DFT results

Crystal  Symmetry  Method  Result
RbPaSe2S  P4/mmm  r2SCAN+rVV10  electrons per atom (filled shells, Rb 4p) 6.0; band centre from the valence band top (filled shells, Rb 4p) -10.65 eV; electrons per atom (filled shells, Pa 6d) 2.8; electrons per atom (filled shells, Pa 5f) 1.7; band centre from the valence band top (filled shells, Pa 5f) -1.71 eV; electrons per atom (filled shells, Se 4p) 4.5
La₂MgPt₄Si₃  No. 115  DFT-r2SCAN  electrons per atom (filled shells, Si 3p) 2.9; band centre from the Fermi level (filled shells, Si 3p) -3.77 eV